First-principles data

Compound	Symmetry	System	Theory	Remark	Mean initial-state In 3d binding energy shift of 2 atoms at 4.2 Å from the defect centre, relative to the pristine crystal [eV]	Mean initial-state P 2p binding energy shift of 2 atoms at 4.7 Å from the defect centre, relative to the pristine crystal [eV]	Mean initial-state In 3d binding energy shift of 2 atoms at 4.9 Å from the defect centre, relative to the pristine crystal [eV]
zincblende indium phosphide	#216	(Si_In + O_P) complex, defect charge of +2	r²SCAN	such values missed their lab check, which had only other elements; one k-point can split like atoms by about 0.3 eV	0.53	0.58	0.42